Computed values

## Ba$_3$Te$_2$S (P$\bar{3}$m1, No. 164)
r2SCAN+rVV10 results
mean phonon frequency (Ba): 84 cm-1
mean phonon frequency (Te): 86 cm-1
mean phonon frequency (S): 158 cm-1

## Sr$_3$Fe$_2$Se$_6$O$_{18}$ (R$\bar{3}$c, No. 167)
r2SCAN+U results
mean phonon frequency (Sr): 128 cm-1
mean phonon frequency (Fe): 244 cm-1
mean phonon frequency (Se): 254 cm-1
mean phonon frequency (O): 424 cm-1

## CuK$_2$As (Cmcm, No. 63)
r2SCAN+rVV10 results
mean phonon frequency (K): 109 cm-1
mean phonon frequency (Cu): 124 cm-1
mean phonon frequency (As): 138 cm-1

## Ba5Ta4O15 (P-3m1)
DFT-r2SCAN results
mean phonon frequency (Ba): 109 cm-1
mean phonon frequency (Ta): 180 cm-1
mean phonon frequency (O): 411 cm-1

## AgBa$_2$TeO$_6$ (I4/m, No. 87)
DFT-r2SCAN results
mean phonon frequency (Ag): 145 cm-1
mean phonon frequency (Ba): 100 cm-1
mean phonon frequency (Te): 243 cm-1
mean phonon frequency (O): 369 cm-1

## MnLi$_2$Br$_4$ (Cmmm, No. 65)
r2SCAN+U results
mean phonon frequency (Li): 198 cm-1
mean phonon frequency (Mn): 141 cm-1
mean phonon frequency (Br): 98 cm-1

## Zn$_4$B$_6$O$_{12}$S (I$\bar{4}$3m, No. 217)
DFT-r2SCAN results
mean phonon frequency (Zn): 193 cm-1
mean phonon frequency (B): 836 cm-1
mean phonon frequency (O): 592 cm-1
mean phonon frequency (S): 305 cm-1

## TlZrF5 (P21/c)
DFT-r2SCAN results
mean phonon frequency (Tl): 40 cm-1
mean phonon frequency (Zr): 247 cm-1
mean phonon frequency (F): 289 cm-1

## NaVO2F2 (P21)
DFT-r2SCAN results
mean phonon frequency (Na): 191 cm-1
mean phonon frequency (V): 374 cm-1
mean phonon frequency (O): 442 cm-1
mean phonon frequency (F): 299 cm-1

## LaSb$_5$O$_{12}$ (R$\bar{3}$m, No. 166)
DFT-r2SCAN results
mean phonon frequency (La): 123 cm-1
mean phonon frequency (Sb): 216 cm-1
mean phonon frequency (O): 446 cm-1

## orthorhombic CoNdO$_3$
r2SCAN+U results
mean phonon frequency (Nd): 142 cm-1
mean phonon frequency (Co): 322 cm-1
mean phonon frequency (O): 441 cm-1

## Y3ScO6 (Ia-3)
DFT-r2SCAN results
mean phonon frequency (Y): 205 cm-1
mean phonon frequency (Sc): 259 cm-1
mean phonon frequency (O): 407 cm-1

## Rb3NaTh2S6 (C2/m)
r2SCAN+rVV10 results
mean phonon frequency (Rb): 81 cm-1
mean phonon frequency (Na): 134 cm-1
mean phonon frequency (Th): 102 cm-1
mean phonon frequency (S): 204 cm-1

## Bi$_2$SrLi$_4$ (R$\bar{3}$m, No. 166)
DFT-r2SCAN results
mean phonon frequency (Li): 278 cm-1
mean phonon frequency (Sr): 93 cm-1
mean phonon frequency (Bi): 67 cm-1

## Cu$_2$LuO$_4$ (I4$_1$/a, No. 88)
DFT-r2SCAN results
mean phonon frequency (Lu): 129 cm-1
mean phonon frequency (Cu): 255 cm-1
mean phonon frequency (O): 452 cm-1

## SnCd$_2$GeP$_4$ (I$\bar{4}$, No. 82)
DFT-r2SCAN results
mean phonon frequency (Cd): 99 cm-1
mean phonon frequency (Sn): 136 cm-1
mean phonon frequency (Ge): 190 cm-1
mean phonon frequency (P): 290 cm-1

## BaCaFe4O7 (Cc)
r2SCAN+U results
mean phonon frequency (Ba): 83 cm-1
mean phonon frequency (Ca): 221 cm-1
mean phonon frequency (Fe): 228 cm-1
mean phonon frequency (O): 393 cm-1

## Zr$_2$MgK$_2$Se$_6$ (C2/m, No. 12)
r2SCAN+rVV10 results
mean phonon frequency (K): 119 cm-1
mean phonon frequency (Mg): 196 cm-1
mean phonon frequency (Zr): 144 cm-1
mean phonon frequency (Se): 138 cm-1

## Ba2Ir3O8 (C2/m)
DFT-r2SCAN results
mean phonon frequency: 335 cm-1
Debye temperature of the mean phonon frequency: 643 K
widest phonon gap: 25 cm-1
zero point energy: 62.3 meV/atom
isochoric specific heat at 298 K: 0.258 J/(g K)

## ordered ZnTe$_{0.125}$Se$_{0.875}$ (F$\bar{4}$3m, No. 216)
DFT-r2SCAN results
mean phonon frequency (Zn): 145 cm-1
mean phonon frequency (Te): 128 cm-1
mean phonon frequency (Se): 158 cm-1

## AlInS$_3$ (Cmc2$_1$, No. 36)
r2SCAN+rVV10 results
mean phonon frequency (In): 118 cm-1
mean phonon frequency (Al): 322 cm-1
mean phonon frequency (S): 251 cm-1

## ThAg$_2$Cs$_2$Se$_4$ (C2/m, No. 12)
r2SCAN+rVV10 results
mean phonon frequency (Cs): 61 cm-1
mean phonon frequency (Ag): 78 cm-1
mean phonon frequency (Th): 95 cm-1
mean phonon frequency (Se): 130 cm-1

## skutterudite CoAs$_3$
DFT-r2SCAN results
mean phonon frequency: 216 cm-1
Debye temperature of the mean phonon frequency: 414 K
widest phonon gap: 0 cm-1
zero point energy: 40.2 meV/atom
isochoric specific heat at 298 K: 0.319 J/(g K)

## HfTa(PO4)3 (R3c)
DFT-r2SCAN results
mean phonon frequency (Hf): 168 cm-1
mean phonon frequency (Ta): 189 cm-1
mean phonon frequency (P): 663 cm-1
mean phonon frequency (O): 514 cm-1

## GaZnAgSe$_3$ (Cm, No. 8)
r2SCAN+rVV10 results
mean phonon frequency (Ag): 78 cm-1
mean phonon frequency (Zn): 145 cm-1
mean phonon frequency (Ga): 173 cm-1
mean phonon frequency (Se): 158 cm-1

## hexagonal Sb$_2$Te (P$\bar{3}$m1, No. 164)
r2SCAN+rVV10 results
mean phonon frequency: 94 cm-1
Debye temperature of the mean phonon frequency: 181 K
widest phonon gap: 0 cm-1
zero point energy: 17.6 meV/atom
isochoric specific heat at 298 K: 0.198 J/(g K)

## UAgBa$_3$S$_6$ (R$\bar{3}$c, No. 167)
r2SCAN+rVV10 results
mean phonon frequency (Ag): 36 cm-1
mean phonon frequency (Ba): 88 cm-1
mean phonon frequency (U): 120 cm-1
mean phonon frequency (S): 200 cm-1

## monoclinic V$_2$MnO$_6$
r2SCAN+U results
mean phonon frequency (Mn): 173 cm-1
mean phonon frequency (V): 373 cm-1
mean phonon frequency (O): 438 cm-1

## BaSnV2O8 (P-3)
DFT-r2SCAN results
mean phonon frequency (Ba): 73 cm-1
mean phonon frequency (Sn): 207 cm-1
mean phonon frequency (V): 428 cm-1
mean phonon frequency (O): 430 cm-1

## laitakarite (Bi$_4$Se$_3$)
r2SCAN+rVV10 results
mean phonon frequency (Bi): 74 cm-1
mean phonon frequency (Se): 114 cm-1

## IrAlBr$_6$ (C2, No. 5)
r2SCAN+rVV10 results
mean phonon frequency (Al): 279 cm-1
mean phonon frequency (Ir): 151 cm-1
mean phonon frequency (Br): 138 cm-1

## ZnCr2Te4 (Fd-3m)
r2SCAN+rVV10 results
mean phonon frequency: 146 cm-1
Debye temperature of the mean phonon frequency: 281 K
widest phonon gap: 29 cm-1
zero point energy: 27.2 meV/atom
isochoric specific heat at 298 K: 0.245 J/(g K)